First-principles data

r²SCAN+rVV10 predicts that the reaction 1/2 Cl2(g) → Cl(surface) on Si(111), with one Cl on each top Si atom, after adsorbing 3.5 Cl per nm² (1.15 nm² cell) (remark: this method missed its lab check on metals; a rebuilt layer, which a real surface needn't reach) has a mean reaction energy between zero coverage and this coverage of -0.82 eV and an average ΔE of reaction over the coverage range from 1.7 per nm² to the present coverage of -1.19 eV.